DFT results

At the ωB97M-V//ωB97X-D3(BJ) level, gaseous Ir(OAc) (name: (acetato)iridium) (remark: a ground state's spin is unsure) shows a Ir 5d share of the extra electron's orbital in the rearranged anion of 90 %, a O 2p share of the extra electron's orbital in the rearranged anion of 8 % and a root-mean-square radius of the extra electron's orbital in the rearranged anion of 1.3 Å.

At the ωB97M-V//ωB97X-D3(BJ) level, gaseous IrMeF (name: fluoro(methyl)iridium) (remark: a ground state's spin is unsure) shows a Ir 5d share of the extra electron's orbital in the rearranged anion of 69 %, a Ir 6s share of the extra electron's orbital in the rearranged anion of 23 % and a root-mean-square radius of the extra electron's orbital in the rearranged anion of 1.4 Å.